DFT results

With PBE+D3(BJ), we obtain for rock-salt LaAs in Fm-3m (remark: doubtful) a density of states within about 0.2 eV of the Fermi level of 0.117 states/eV per atom.
With GGA-PBE, we obtain for the (010) surface of IrWO5 in Amm2 (5.9 Å film) a density of states within about 0.2 eV of the Fermi level of 0.405 states/eV per atom.
With rev-vdW-DF2, we obtain for the (10-10) surface of 2H-SiC in P6_3mc (8.0 Å film, hydrogen-capped) (remark: doubtful: it includes the strain energy of another functional's geometry) a surface energy relative to the bulk and H2 molecules of 0.201 J/m².
Calculations on a (101)-oriented slab of CuO (about 8 Å thick) with AM05 yield a density of states within about 0.2 eV of the Fermi level of 0.700 states/eV per atom.